Simulation summary

When the dissociation of adsorbed Al(CH3)3Cl into adsorbed Al(CH3)3 and Cl on the Al/Ir-terminated IrAl(110) surface is calculated with optB88-vdW//rev-vdW-DF2 (remark: this method puts whole depositions too far uphill; a bond is so stretched that an adsorbate may be little more than its pieces), the ΔE of reaction with adsorbates at infinite separation is -0.49 eV.

We ran rev-vdW-DF2 on the reaction Ti(CH3)(Cp)* → Ti(CH3)* + (Cp)* on Si-terminated C54-TiSi2(111) (remark: this method puts whole depositions too far uphill; the surface itself rearranges) and found that its ΔE of reaction with adsorbates at infinite separation is 0.67 eV.

We ran rev-vdW-DF2//r2SCAN+rVV10 on the reaction SiMe3(NMe2) → SiMe3* + NMe2* (SiMe3(NMe2) = (dimethylamino)trimethylsilane) on (2×2)-O/Ru(0001) with 1/4 ML of O at hcp sites (cell footprint 1.01 nm²) (remark: not checked against measurements) and found that its reaction energy from the separated reactants to the adsorbed products, with the surface annealed is -1.84 eV.

When the reaction BCl3 → BCl2* + Cl* (with further changes of bonds, opening one of the surface's Si-Ge bonds) on dimerized (100) face of Si0.5Ge0.5 (2×1 reconstruction, every dimer atom singly Cl-terminated) (cell footprint 1.22 nm²) is calculated with r2SCAN+rVV10 (remark: not checked against measurements; one random arrangement of the alloy; other bonds change too), the reaction energy from the separated reactants to the adsorbed products is 0.89 eV.

When the reaction [C6H6N]* + MoCl5 → Cl* + [C6H6N]MoCl4 at a full inhibitor layer of aniline (bound by aniline + OH* → C6H6N* + H2O; 2.7 per nm²) on amorphous MoO3 with 4.1 OH per nm² (a model of molybdenum's native oxide) (1.46 nm² cell) is calculated with HSE06-D3(BJ)//r2SCAN+rVV10 (remark: not checked against measurements; one patch of a glass that a learned potential made), the reaction energy from the separated reactants to the adsorbed products is 0.06 eV.

We ran optB88-vdW//rev-vdW-DF2 on Ir(CH2CCH2)(CO)3* → Ir(CO)3* + CH2CCH2* on Ir(111) (remark: this method puts whole depositions too far uphill) and found that its ΔE of reaction with adsorbates at infinite separation is -0.24 eV.

We ran r2SCAN+rVV10 on the reaction C6H6N* + H2 → aniline + H* at a full inhibitor layer of aniline (bound by aniline → C6H6N* + ½ H2; 2.6 per nm²) on pristine Mo(110) (cell footprint 1.54 nm²) (remark: this method missed its lab check on layers' densities and losses) and found that its reaction energy from the separated reactants to the adsorbed products is -0.27 eV, its ΔEr for non-interacting reactants going to non-interacting products is 2.42 eV, its overall reaction energy, separated reactants to separated products (annealed surface) is 2.03 eV and its gaseous product desorption energy is 2.69 eV.

When the decomposition of adsorbed SiI3N(C(CH3)(NCH3))(CH3) to adsorbed SiI2N(C(CH3)(NCH3))(CH3) and an adsorbed iodine atom on the silicon-terminated (111) surface of NiSi2 is calculated with RPBE//rev-vdW-DF2 (remark: not checked against measurements; a lower, chelated state may have been missed), the ΔE of reaction with adsorbates at infinite separation is -1.24 eV.

When the reaction [C4H10O2Si]H* + Hf(NMe2)4 → [C4H10O2Si]Hf(NMe2)3* + HNMe2 (Hf(NMe2)4 = tetrakis(dimethylamido)hafnium) at a full inhibitor layer of butyltrihydroxysilane (bound by Si(nBu)(OH)3 + H* → SiC4H11O2* + H2O; 2.8 per nm²), less one molecule per cell, on OH-terminated amorphous SiO2 (4.1 OH nm⁻²) (cell footprint 1.45 nm²) is calculated with ωB97M-V//r2SCAN+rVV10 (remark: not checked against measurements; one patch of a glass that a learned potential made; the slab has a lower form), the reaction energy from the separated reactants to the adsorbed products is -2.73 eV and the ΔEr for non-interacting reactants going to non-interacting products is -1.50 eV.

We ran r2SCAN+rVV10 on the reaction Ga-O + H2O → Ga-OH + H-O of one molecule with one Ga-O bond in non-crystalline Ga2O3 (bond selected as typical, Ga–O distance 1.82 Å, first shell of 4 O for the attacked Ga and 3 Ga for the leaving O, Ga–O–Ga angles involving the bond 119°, 133°) (remark: this method missed its lab check on reaction energies; a learned potential made the glass; other bonds change too; the search is unsure in glasses with a metal; the attacked bond doesn't fully break) and found that its energy of the product minus that of the free molecule plus the empty glass is -0.35 eV.

We ran RPBE//rev-vdW-DF2 on the reaction SiClCH3* → CH3* + SiCl* on Si-terminated PtSi(011) (axes b < a < c) (remark: not checked against measurements) and found that its ΔE of reaction with adsorbates at infinite separation is -0.54 eV.

We ran optB88-vdW//r2SCAN+rVV10 on the reaction [O]* + MoCl5 → Cl* + [O]MoCl4* at a full inhibitor layer of CF3COOH (bound by CF3COOH → C2OF3* + O* + ½ H2; 3.4 per nm²) on pristine W(110) (cell footprint 1.48 nm²) (remark: not checked against measurements; other bonds change too) and found that its reaction energy from the separated reactants to the adsorbed products is -1.70 eV and its ΔEr for non-interacting reactants going to non-interacting products is -0.14 eV.

When the ligand transfer F* + SiCl2(CH3)2 → Cl* + SiFCl(CH3)2, which hands Cl to a top Al atom (originally bonded to 5 F) on surface site with coordination number 5 on α-AlF3(01-12) (simulation cell with a 1.92 nm² cross-section parallel to the surface) is calculated with r2SCAN+rVV10 (remark: not checked against measurements; the ligand ends on another atom), the energy change of reaction, separated reactants to products after desorption is -0.12 eV and the energy change on desorption of the gaseous product is 1.08 eV.

When the reaction Al(CH3)Cl2* → Al(CH3)Cl* + Cl* on Ni(111) is calculated with optB88-vdW//rev-vdW-DF2 (remark: this method puts whole depositions too far uphill; a bond is so stretched that an adsorbate may be little more than its pieces), the ΔE of reaction with adsorbates at infinite separation is -0.16 eV.

When the reaction SiH2Cl2* → SiHCl2* + H* on Cu(111) is calculated with optB88-vdW//rev-vdW-DF2 (remark: not checked against measurements), the ΔE of reaction with adsorbates at infinite separation is -0.41 eV.

We ran r2SCAN+rVV10//rev-vdW-DF2 on NH3* + O* -> NH2* + OH* on Rh (211) (remark: not checked against measurements; the slab's lower magnetic state isn't used) and found that its ΔE of reaction with adsorbates at infinite separation is -0.56 eV.